Computed values

[Ce(C4H5O6)(H2O)6]²⁺ in aqueous solution, square antiprismatic, doublet, ligand bound by 1 alcohol OH and 1 carboxyl O, protonated at alcohol O, carboxyl O and coordinated alcohol O; ligand, in any protonation state: L-tartrate
functional: ωB97M-V/SMD//B3LYP-D4 with no outer waters
Ce–O(carboxyl) Wiberg bond index: 0.47
WBO(Ce–OH, ligand alcohol): 0.28
minimum cerium–water Wiberg bond index: 0.29
WBI_max(Ce–OH₂): 0.33